First-principles data

Compound & Space group & System & Method & Result & measured \\
\hline
Li2CrO4 & No. 227 & - & r²SCAN & density ρ 3.18 g/cm3; decomposition energy ΔE_d (compound minus competing phases) 23 meV atom⁻¹; energy of cohesion 4.69 eV per atom & Li2CrO4 (phenacite structure, R-3): density = 2.426 g/cm³ \\
K2HF & No. 166 & - & r²SCAN & density ρ 2.00 g/cm3; decomposition energy ΔE_d (compound minus competing phases) 5 meV atom⁻¹; energy of cohesion 2.83 eV per atom & - \\
LuPa3N4 & No. 129 & - & r²SCAN & density ρ 13.05 g/cm3; decomposition energy ΔE_d (compound minus competing phases) 23 meV atom⁻¹; energy of cohesion 7.16 eV per atom; DOS at the Fermi level 0.55 per eV per atom & - \\
TaNb2O6 & P-421m & - & r²SCAN & density ρ 7.22 g/cm3; decomposition energy ΔE_d (compound minus competing phases) 25 meV atom⁻¹; energy of cohesion 7.03 eV per atom; DOS at the Fermi level 0.21 per eV per atom & - \\
La4FeAl3O12 & No. 167 & - & r²SCAN+U & density ρ 6.53 g/cm3; decomposition energy ΔE_d (compound minus competing phases) 16 meV atom⁻¹ & - \\
Hf2TiO6 & P21/c & - & r²SCAN & density ρ 8.32 g/cm3; decomposition energy ΔE_d (compound minus competing phases) 23 meV atom⁻¹; energy of cohesion 7.45 eV per atom & - \\
Sr3MgGeTe2 & No. 129 & - & r²SCAN+rVV10 & density ρ 4.48 g/cm3; decomposition energy ΔE_d (compound minus competing phases) 36 meV atom⁻¹; energy of cohesion 3.80 eV per atom & - \\
LiAlSnSiN4 & No. 14 & - & r²SCAN & density ρ 4.33 g/cm3; decomposition energy ΔE_d (compound minus competing phases) 10 meV atom⁻¹; energy of cohesion 5.00 eV per atom & - \\
Hf3NiPdPtAlSnSb & No. 8 & - & r²SCAN & density ρ 10.81 g/cm3; decomposition energy ΔE_d (compound minus competing phases) 20 meV atom⁻¹; energy of cohesion 5.61 eV per atom & - \\
CoPtN & No. 123 & - & r²SCAN & density ρ 12.60 g/cm3; energy of cohesion 4.51 eV per atom; DOS at the Fermi level 0.237 per eV per atom & - \\
Cs3Ga2BTe2S4 & No. 2 & - & r²SCAN+rVV10 & density ρ 3.52 g/cm3; decomposition energy ΔE_d (compound minus competing phases) 84 meV atom⁻¹; energy of cohesion 3.67 eV per atom & - \\
Ag3Mg2TaO6 & No. 193 & - & r²SCAN & density ρ 6.99 g/cm3; decomposition energy ΔE_d (compound minus competing phases) -26 meV atom⁻¹; energy of cohesion 5.10 eV per atom & - \\
ZnMoN2 & No. 186 & - & r²SCAN & density ρ 7.49 g/cm3; decomposition energy ΔE_d (compound minus competing phases) 8 meV atom⁻¹; energy of cohesion 4.60 eV per atom & - \\
TaVO5 & No. 85 & - & r²SCAN+U+rVV10 & density ρ 5.86 g/cm3; decomposition energy ΔE_d (compound minus competing phases) -12 meV atom⁻¹ & - \\
KCuSe & No. 62 & - & r²SCAN+rVV10 & density ρ 4.01 g/cm3; energy of cohesion 3.36 eV per atom & - \\
BiPdTe & P213 & - & r²SCAN & density ρ 9.68 g/cm3; decomposition energy ΔE_d (compound minus competing phases) -31 meV atom⁻¹; energy of cohesion 3.23 eV per atom; DOS at the Fermi level 0.47 per eV per atom & density = 10 g/cm³ (michenerite, calculated from X-ray cell) \\
CeNi16Si7O32 & No. 215 & - & r²SCAN+U & density ρ 5.47 g/cm3; decomposition energy ΔE_d (compound minus competing phases) 28 meV atom⁻¹ & - \\
CaO2 & No. 15 & - & r²SCAN & density ρ 3.24 g/cm3; decomposition energy ΔE_d (compound minus competing phases) -5 meV atom⁻¹; energy of cohesion 4.75 eV per atom & CaO2 (I4/mmm): density = 3.23 g/cm³ \\
Ag4MnRu3(SO4)8 & C2/m & - & r²SCAN & density ρ 4.22 g/cm3; decomposition energy ΔE_d (compound minus competing phases) -2 meV atom⁻¹; energy of cohesion 4.31 eV per atom & - \\
WPtSi4 & No. 64 & - & r²SCAN & density ρ 9.10 g/cm3; decomposition energy ΔE_d (compound minus competing phases) 197 meV atom⁻¹; energy of cohesion 5.58 eV per atom; DOS at the Fermi level 0.19 per eV per atom & - \\
CuMo4O12 & P-1 & - & r²SCAN+U & density ρ 4.39 g/cm3; decomposition energy ΔE_d (compound minus competing phases) 37 meV atom⁻¹; DOS at the Fermi level 0.08 per eV per atom & - \\
Na3Sr2TaO6 & No. 12 & - & r²SCAN & density ρ 5.05 g/cm3; decomposition energy ΔE_d (compound minus competing phases) 22 meV atom⁻¹; energy of cohesion 5.30 eV per atom & - \\
Cu3MgCdIn3Si4S16 & No. 81 & - & r²SCAN & density ρ 3.44 g/cm3; decomposition energy ΔE_d (compound minus competing phases) 11 meV atom⁻¹; energy of cohesion 3.91 eV per atom & - \\
Ni2CuIn6 & No. 140 & - & r²SCAN & density ρ 8.57 g/cm3; decomposition energy ΔE_d (compound minus competing phases) 61 meV atom⁻¹; energy of cohesion 3.16 eV per atom; DOS at the Fermi level 0.43 per eV per atom & - \\
LiAgMgZn3Al2O8 & No. 1 & - & r²SCAN & density ρ 4.60 g/cm3; decomposition energy ΔE_d (compound minus competing phases) 62 meV atom⁻¹; energy of cohesion 4.73 eV per atom & - \\
Ca3SiO4(O2) & No. 4 & treated as non-magnetic & r²SCAN+rVV10 & density ρ 3.23 g/cm3; energy of cohesion 5.82 eV per atom & - \\
Ni5GeSb & No. 63 & - & r²SCAN & density ρ 8.41 g/cm3; decomposition energy ΔE_d (compound minus competing phases) 68 meV atom⁻¹; energy of cohesion 4.39 eV per atom; DOS at the Fermi level 0.68 per eV per atom & - \\
Na2Hf2As2O & No. 139 & - & r²SCAN & density ρ 6.67 g/cm3; decomposition energy ΔE_d (compound minus competing phases) 97 meV atom⁻¹; energy of cohesion 4.74 eV per atom; DOS at the Fermi level 0.36 per eV per atom & - \\
pyrochlore Lu2V2O7 & - & - & r²SCAN+U & density ρ 7.71 g/cm3; decomposition energy ΔE_d (compound minus competing phases) 35 meV atom⁻¹ & - \\
MnP-type ZrTe & - & - & r²SCAN+rVV10 & density ρ 7.42 g/cm3; decomposition energy ΔE_d (compound minus competing phases) 32 meV atom⁻¹; energy of cohesion 5.28 eV per atom; DOS at the Fermi level 0.37 per eV per atom & - \\
RbSc2Hf5N8 & R-3m & - & r²SCAN & density ρ 9.75 g/cm3; decomposition energy ΔE_d (compound minus competing phases) 16 meV atom⁻¹; energy of cohesion 6.80 eV per atom; DOS at the Fermi level 0.19 per eV per atom & - \\
ZnGa2Se2S2 & No. 113 & - & r²SCAN & density ρ 4.52 g/cm3; decomposition energy ΔE_d (compound minus competing phases) 17 meV atom⁻¹; energy of cohesion 3.40 eV per atom & - \\